At the DFT (r2SCAN) level, Cu segregated to the coincidence interface between Mo(001) and TiN(001) (solute at the most compressed of the Mo sites, 0.79 nm² of interface per solute, matching 8:9 surface unit cells, rotated 45°, TiN at -0.7% and -0.7% strain) (remark: not checked against measurements; an idealized interface, with no sites tried inside the TiN) shows an E_seg relative to a substitutional site in bulk Mo (negative if bound) of -0.70 eV.

According to DFT (PBEsol), fluorine at the coincidence-lattice interface of molybdenum (110) with the nitrogen-terminated (0001) face of WC-type TaN (one solute atom per 1.05 nm², with TaN strained 1.4% and -0.7% to fit a 15:14 surface-cell match at 0.4° rotation) (remark: not checked against measurements; an idealized interface, with no sites tried inside the TaN) has an E_seg at the most favorable segregation site, relative to a substitutional site in bulk Mo (negative if bound) of -1.80 eV.

According to DFT (r2SCAN), copper at the Σ13 (431)[-111] symmetric tilt boundary of body-centered cubic Mo (replacing Mo at the most open boundary site, coverage of one solute atom per 1.01 nm²) (remark: this method missed its lab check) has an E_seg relative to a substitutional site in bulk Mo (negative if bound) of -0.07 eV.

At the RPBE level, Cu at the coincidence interface of Mo(110) with Ru(0001) (one solute atom per 1.05 nm², matched at 15:16 surface cells, rotated by 24.7°, Ru strained by 3% and 0.9%) (remark: not checked against measurements; an idealized interface, with no sites tried inside the Ru) shows an E_seg at the most favorable segregation site, relative to a substitutional site in bulk Mo (negative if bound) of -0.58 eV.

At the RPBE level, Mn at the coincidence interface of Mo(110) with Al-terminated α-Al2O3(0001) (one solute atom per 0.77 nm², matched at 11:4 surface cells, rotated by 7.1°, Al2O3 strained by 2.4% and -3.9%) (remark: not checked against measurements; an idealized interface, with no sites tried inside the Al2O3; the cell's two interfaces act on each other across the thin layer) shows an E_seg at the most favorable segregation site, relative to a substitutional site in bulk Mo (negative if bound) of -0.52 eV.

At the DFT (r2SCAN) level, Ni segregant at the O-terminated Mo(110)/SiO2(0001) coincidence interface (SiO2 as α-quartz) (on the most open Mo position, 1 solute per 1.19 nm², 17:6 surface-cell ratio, 4.7° in-plane rotation, SiO2 under -0.9% and -4.3% strain) (remark: not checked against measurements; an idealized interface, with no sites tried inside the SiO2; the partner has distorted) shows an E_seg relative to a substitutional site in bulk Mo (negative if bound) of 0.06 eV.

At the DFT (r2SCAN) level, Ti at the Mo(110)/bcc Ta(110) coincidence interface (substituting on the most open Mo site, one solute atom per 0.63 nm², matched at 9:8 surface cells, rotated by 19.5°, Ta strained by 1.1% and 1.1%) (remark: not checked against measurements; an idealized interface, with no sites tried inside the Ta; an atom of the conductor has entered the other material) shows an E_seg relative to a substitutional site in bulk Mo (negative if bound) of 0.87 eV.